DFT results

NbIrCo6 (space group P4/mmm)
functional: DFT-PBEsol
remark: doubtful
E_MAE (easy axis > 0): 0.044 meV/atom
magnetocrystalline anisotropy energy density (positive for an easy axis): 0.616 MJ/m³